First-principles data

cubic scandia, Vac_O-Vac_O complex, charge 0, atom: O with 4 Sc at 2.10 to 2.15 Å, 2.7 Å from the defect
functional: r2SCAN ΔSCF
remark: such values missed their lab check
ΔEB(O 1s) relative to the perfect crystal: -0.01 eV
initial-state contribution to the O 1s core-level shift relative to the perfect crystal: 0.13 eV
screening contribution to the O 1s binding-energy shift with respect to the pristine crystal: -0.14 eV

gas-phase dissociation AlMe2(Me-amd)⁺ → AlMe(Me-amd) + CH3⁺, Me-amd: N,N'-dimethylacetamidinato
functional: ωB97M-V//ωB97X-D3(BJ)
remark: not checked against measurements
0 K dissociation energy: 5.82 eV

amorphous SiO2 with 4.1 OH per nm², trimethoxy(propyl)silane adsorbed, 1.45 nm² cell
functional: HSE06-D3(BJ)//r2SCAN+rVV10
remark: not checked against measurements; one patch of a glass that a learned potential made; the slab has a lower form
adsorption energy of the intact molecule, negative when bound: -1.54 eV

H-transfer step from adsorbed SiH2 to the Ir(211) surface, SiH2* → SiH* + H*
functional: rev-vdW-DF2
remark: the saddle is mainly another motion than the bond's breaking
stretched Si-H bond length in the TS geometry (bond breaking): 1.55 Å
imaginary frequency of the transition state (magnitude, rigid slab): 139 1/cm
transition-state net Bader charge of the adsorbate: 0.64 e
zero-point vibrational energy correction to the forward reaction barrier: -0.04 eV

O_i in a stack of amorphous SiO2 between Mo(110) electrodes at 1.8 excess O per square nanometre, separation of 1.4 Å from the electrode's top atomic plane facing interface 2, areal concentration 8.9×10¹³ cm⁻²
functional: r²SCAN
remark: one site in one model; includes a wider rearrangement of the stack; only its sign was checked against measurements
ΔSBH for electrons (positive = increase in effective work function): 0.04 eV

bare NiAl(110), surface Ni atom (bonded to 6 Al and 4 Ni, and to O of the adsorbate; 0.2 Å below the adsorbate-free surface's top heavy atom) beside intact adsorbed OH, coverage 1.08 per nm²
functional: r2SCAN ΔSCF on r2SCAN+rVV10 geometries
remark: its lab check passed, but had no case like this
Ni 2p3/2 BE (vs. EF, one-point calibration to experiment): 852.27 eV
XPS chemical shift of Ni 2p3/2 from the substrate component: -0.60 eV
initial-state component of the Ni 2p3/2 binding energy shift with respect to the substrate line: -0.37 eV
Ni 2p3/2 core-level shift from the substrate line (final-state part only): -0.23 eV

the gas-phase dissociative electron attachment e⁻ + Si(OMe)(OEt) → Si(OEt) + OCH3⁻
functional: PBE0-D3(BJ)//ωB97X-D3(BJ)
remark: not checked against measurements
thermochemical threshold Eth(0 K): 3.13 eV

amorphous oxide of In and Ga in the atomic ratio 3:1, In atom (neighbours O at 2.05, 2.10, 2.11, 2.11 and 2.22 Å; nearest metal In at 3.16 Å; 4.99 Å from the defect) at an O vacancy (charge +1; the missing O was bonded to 2 In and 2 Ga; nearest metals Ga at 1.8 Å, Ga at 2.2 Å, In at 2.5 Å, In at 2.6 Å and In at 3.6 Å)
functional: r²SCAN
remark: not checked against measurements; a learned potential made the glass; it may ionize in a larger cell; this method's Ga and In couplings were 30 to 70% too small in two measured radicals; the isotropic part lacks core polarization; this form is never the stable one in HSE06
¹¹⁵In Fermi contact hyperfine coupling: 215 MHz
¹¹⁵In hyperfine coupling tensor principal component (smallest in magnitude): 212 MHz
second-strongest principal hyperfine coupling to the indium-115 nucleus: 212 MHz
¹¹⁵In A-tensor principal value (largest by absolute value): 222 MHz

gas-phase dissociation Ga(MeCp)Me2 → Ga(MeCp)Me + CH3
functional: r2SCAN-D4//ωB97X-D3(BJ)
remark: not checked against measurements
0 K bond dissociation energy: 2.91 eV

polar orthorhombic (Pca21) ZrO2 with Sc on 6.25% of the cation sites, compensating vacancies on 1.56% of the O sites and uncompensated vacancies on 1.56% of the O sites, stress-free, one quasi-random Zr30Sc2O62 cell, uniform polarization reversal through the tetragonal structure
functional: r2SCAN+rVV10
remark: this method missed its lab check; real films switch at far lower fields
theoretical intrinsic coercivity from the steepest slope of the polarization-reversal path, forward: 8.4 MV/cm
ideal coercive field from the steepest point of the switching energy profile, backward: 7.7 MV/cm

adsorbate-free CoSi2(111) cut to expose an intact Si-Co-Si sandwich layer, O atom (bonded to 2 Si of the surface; one of 2 alike) of reacted O2 (split into 2 × O (on Si)), adsorbate coverage of 0.91 per nm²
functional: r2SCAN+rVV10
remark: other products may be lower
minimum O–Si bond distance to the substrate: 1.67 Å
longest O–Si(surf) bond length: 1.68 Å
height above the topmost non-hydrogen atom of the adsorbate-free surface: -0.3 Å

Ga dangling bond (backed by three N) with added H near the interface of Al2O3 on Al0.25Ga0.75N(0001), at a depth of 0.8 Å in Al0.25Ga0.75N, measured from interface 1 between its Ga face (0001) and Al2O3
functional: TASK
remark: one site in one model; shallow levels aren't counted; a lower structure may be missing; the passivant doesn't stay bonded at the defect; the defect moves or rebonds away from this site
most stable defect charge state with the Fermi energy at the valence-band maximum of Al0.25Ga0.75N: 2 e
q (EF at Al0.25Ga0.75N CBM): 0.00 e

the reaction CH3CH* → CH3C* + H* on Al/Co-terminated CoAl(110)
functional: r2SCAN+rVV10//rev-vdW-DF2
remark: not checked against measurements; the slab's lower magnetic state isn't used
reaction energy with each species adsorbed separately: -0.79 eV

N2H4 on the Si(100)-(2×1):H surface, one H on every dimer atom, adsorbed as the whole molecule, 0.85 per square nanometre
functional: r2SCAN+rVV10
q_ads (Bader, net): 0.00 e
E_vac(after adsorption) − E_vac(before adsorption): -0.15 eV

Si0.5Ge0.5(100)-(2×1), with one H on each dimer atom, reaction Si-H* + BuSH → Si-SBu* + H2 (BuSH = butanethiol), 1.22 nm² cell, gas at 10 Pa
functional: transition-state theory on r2SCAN+rVV10
remark: this method missed its lab check on sticking probabilities; one random arrangement of the alloy
lg(r_net / s⁻¹) per site, competing pathways excluded, T = 150 °C: -14.2
lg(r_net / s⁻¹) per site, competing pathways excluded, T = 250 °C: -11.6
lg(r_net / s⁻¹) per site, competing pathways excluded, T = 350 °C: -9.9
lg(r_net / s⁻¹) per site, competing pathways excluded, T = 450 °C: -8.5

isolated neutral Br–Pd atom pair, lowest-energy state found, classical scattering from the repulsive branch, as a function of c.m. collision energy
functional: scalar-relativistic CCSD(T)
remark: not checked against measurements
transport cross section at 100 eV: 4.52 Å²
transport cross section at 300 eV: 2.96 Å²
transport cross section at 1000 eV: 1.65 Å²

rocksalt MgO/CaO (001) superlattice, 3 + 1 cation planes per period, cell relaxed to zero stress, P4/mmm
functional: DD-PBE0 on r2SCAN+rVV10 geometries
remark: not checked against measurements
calculated band gap: 6.7 eV

clean Mo(110), reaction MoF6 → MoF5* + F* (dissociative adsorption), 1.12 nm² supercell
functional: rev-vdW-DF2//r2SCAN+rVV10
remark: not checked against measurements
binding energy before reaction (negative if bound): -2.59 eV

aqueous Si-N bond scission in Si(NH2)2F-NHSiH3 (a cluster representing silicon nitride) by HF in the presence of H3O⁺, reactants plus 3 explicit H2O, preformed etchant complex conc. 1 M, associative mechanism
functional: PBE0-D3(BJ)/SMD//B3LYP-D4
remark: this method missed its lab check; the change with temperature is unreliable; probably overstates the barrier, as another protonated group would leave first; ωB97M-V's Si-N barriers are far below those from measured etch rates
lg(k/s⁻¹) per bond from Eyring theory at 80 °C and c(preassociated etchant) = 1 mol/L: 8.6

clean Cu(111), MoCl5 adsorbed on a full inhibitor layer of acetylacetone (enol) (bound by Hacac → C5H7O2* + ½ H2; 2.7 per nm²), less one molecule per cell,, surface cell area 1.48 nm²
functional: r2SCAN+rVV10
remark: not checked against measurements
adsorption energy of the intact molecule, negative when bound: -4.31 eV

WSi2 (I4/mmm), cleavage on the (103) plane, C11b structure, cut between atomic planes 2.00 Å apart, with W and Si outermost on both sides
functional: r²SCAN
traction at a rigid opening displacement of 0.15 Å: 25.6 GPa
traction at a rigid opening displacement of 0.3 Å: 40.3 GPa
traction at a rigid opening displacement of 0.45 Å: 46.7 GPa
traction at a rigid opening displacement of 0.52 Å: 47.4 GPa
traction at a rigid opening displacement of 0.6 Å: 46.6 GPa
traction at a rigid opening displacement of 0.8 Å: 40.4 GPa

bare TiN(100), MoF6 adsorbed on a full inhibitor layer of butanal (bound by butanal → C4H7O* + ½ H2; 5.6 per nm²), less one molecule per cell,, 1.78 nm² cell
functional: transition-state theory on optB88-vdW//r2SCAN+rVV10
remark: not checked against measurements; with estimated vibrations
Arrhenius desorption activation energy of the intact molecule at 400 °C: 3.20 eV
lg(k_des/s⁻¹), molecular desorption, T = 250 °C: -13.0
lg(k_des/s⁻¹), molecular desorption, T = 400 °C: -6.1
lg(k_des/s⁻¹), molecular desorption, T = 550 °C: -1.8

wurtzite GaN with Mg on 8.33% of the cation sites and Hf on 8.33% of the cation sites, stress-free, one quasi-random Ga40Mg4Hf4N48 cell, single domain
functional: r²SCAN
remark: the same calculation in r2SCAN+rVV10 missed its lab check
piezoelectric tensor component d33: 5.1 pm/V
piezoelectric tensor component d31: -2.2 pm/V
piezoelectric tensor component d15: -3.1 pm/V
substrate-clamped piezoelectric response d33,f along c: 3.66 pm/V

amorphous indium gallium zinc oxide with an atomic ratio of In:Ga:Zn = 10:1:1, O atom (bonded to 3 In and 1 Ga at 1.95 to 2.42 Å), defect-free, melt-quenched sample 2
functional: r²SCAN
remark: such values missed their lab check; a learned potential made the glass
¹⁷O quadrupolar coupling constant C_Q: -1.93 MHz
electric-field-gradient (EFG) asymmetry η: 0.72

cubic indium(III) oxide, Vac_O-Vac_In complex, charge 0, spin 1/2, on the In site with 6 O at a mean 2.19 Å, about C1 symmetry, nucleus: In with 6 O at 2.13 to 2.25 Å, 2.25 Å from the atom with the most spin
functional: r2SCAN on HSE06 geometries
remark: this charge is never the stable one; the sign means little, as η is near 1
indium-115 quadrupole coupling constant eQV_zz/h: 156 MHz

gaseous ReOCl2⁺, triplet, cation of: dichlorooxorhenium
functional: r2SCAN-D4//ωB97X-D3(BJ)
remark: the singlet is spin-contaminated, so the true gap may differ much; a ground state's spin is unsure
electronic energy of the singlet state with respect to the triplet state: 0.02 eV

the gas-phase dissociation AgCl(N2)⁺ → AgCl⁺ + N2
functional: ωB97M-V//ωB97X-D3(BJ)
remark: not checked against measurements
0 K dissociation energy: 0.61 eV

4H-silicon carbide (#186), Vac_C-O_C complex, 4H polytype, charge 0, on the C site with 4 Si at 1.89 Å and the C site with 4 Si at 1.88 to 1.90 Å, atom: O with 3 Si at 1.84 to 1.85 Å, part of the defect
functional: r²SCAN
remark: the vacancy's electrons may be shared out unevenly
ground-state Bader charge of O: -1.68 e

an isolated pair of neutral Ni and Cs atoms, lowest electronic state found, relative to the separate atoms
functional: scalar-relativistic CCSD(T)
remark: not checked against measurements
interaction energy at a separation of 1.8 Å: 2.567 eV

reaction Ru(MeCp)2* + O* → Ru(MeCp)* + cyclo[C(CH3)(O)CHCHCHCH]* on Ru(0001)
functional: optB88-vdW//rev-vdW-DF2
remark: the same calculation in rev-vdW-DF2 missed its lab check; only an estimate, as no saddle converged
transition-state energy relative to the separately adsorbed reactants: 0.74 eV

low-density amorphous structure of InGaZnO4 at 5.53 grams per cubic centimetre, Zn atom (bonded to 4 O; 2.49 Å from the defect) at an O vacancy holding two H (charge +2; as one H on metal and a hydroxyl; the missing O was bonded to 1 Ga and 2 Zn; nearest metals Ga at 2.1 Å, Zn at 2.2 Å, Zn at 2.5 Å, Zn at 3.3 Å and Ga at 3.9 Å)
functional: r²SCAN
remark: not checked against measurements; a learned potential made the glass; without the cell's charged background, about 0.2 eV higher per unit of positive charge; with the core hole its sign may differ
Zn 1s binding energy shift in the initial-state approximation, relative to the Zn mean in the pristine film: 0.18 eV
Zn 1s binding energy shift in the initial-state approximation, relative to the same atom without the defect: 0.55 eV

the gas-phase dissociation NiBr → Ni + Br
functional: PBE0-D3(BJ)//ωB97X-D3(BJ)
remark: not checked against measurements; includes a large, rough spin-orbit shift
0 K bond dissociation energy: 3.31 eV